{"compound": "Bi2Ge2Te5", "space_group": "R3m", "method": "r2SCAN+rVV10", "highest phonon frequency ω_max [cm-1]": 183, "average phonon frequency [cm-1]": 93, "ΘD from the first moment of the phonon DOS [K]": 179, "largest phonon band gap [cm-1]": 0, "zero-point vibrational energy [meV per atom]": 17.3, "constant-volume specific heat (Cv, 298 K) [J/(g K)]": 0.183}
{"compound": "monoclinic SrB2Se4", "space_group": "Cc, monoclinic", "method": "r2SCAN", "elastic stiffness C44 [GPa]": 25.2, "elastic stiffness C55 [GPa]": 18.6, "elastic stiffness C66 [GPa]": 13.0, "elastic stiffness C15 [GPa]": -3.0, "elastic stiffness C25 [GPa]": -2.1, "elastic stiffness C35 [GPa]": -17.6}
{"compound": "orthorhombic Sr2ZnSb2", "space_group": "Cmc21, orthorhombic", "method": "r2SCAN and r2SCAN+rVV10", "max. EO coefficient rij [pm/V]": 2.82, "largest EO figure of merit n³r [pm/V]": 92.3, "maximum electro-optic figure of merit n³r/ε (ε along the field) [pm/V]": 5.42}
{"compound": "tetragonal Bi2Cu2O2TeSe", "space_group": "P4mm, tetragonal", "method": "r2SCAN", "ε_inf": 14.7, "phonon contribution to the static permittivity": 105, "refractive index": 3.83, "refractive index anisotropy (Δn)": 0.334, "R (below Eg)": 0.343, "optical polarizability [Å³ per formula unit]": 28.9}
{"compound": "trigonal zinc oxide", "space_group": "P3m1, trigonal", "system": "hole carriers", "method": "r2SCAN+SOC", "remark": "The undoped crystal's own electrons and holes change the coefficient by 10 μV/K or more up to 10¹⁸ per cm³ at 900 K, and the second set's often at heavier doping and lower temperature too. Those values hang on the gap, and on giving electrons and holes the same relaxation time. r2SCAN usually makes a gap too narrow. HSE06 gives these bands a gap of 2.44 eV", "thermopower at 600 K for a doping level of 1e+18 cm⁻³ [uV/K]": 746, "thermopower at 600 K for a doping level of 1e+19 cm⁻³ [uV/K]": 548, "thermopower at 600 K for a doping level of 1e+20 cm⁻³ [uV/K]": 352, "thermopower at 600 K for a doping level of 1e+21 cm⁻³ [uV/K]": 171}
{"compound": "Ba3Sc2F12", "space_group": "P4/mbm", "method": "r2SCAN", "position of the strongest infrared absorption band [cm-1]": 423, "band strength A of the most intense IR absorption [km/mol]": 1047, "total infrared absorption intensity [km/mol]": 5054, "largest ωLO among the polar modes [cm-1]": 533}
{"compound": "MgBr2", "space_group": "P-3m1", "system": "at 300 K", "method": "r2SCAN+rVV10", "median speed of heat-carrying phonons along the highest-κ direction [km/s]": 1.8, "median relaxation time τ of the heat carriers in the direction of maximum thermal conductivity [ps]": 7.9}
{"compound": "monoclinic boron carbide", "space_group": "Cm, monoclinic", "system": "boron 1s core state, reference: ZrB2, in space group 191", "method": "r2SCAN", "core-level-to-VBM binding energy difference [eV]": 187.16, "core-level shift (CLS) [eV]": -0.74, "core-level binding energy shift due to initial-state effects [eV]": -1.61, "BE shift due to core-hole screening [eV]": 0.87}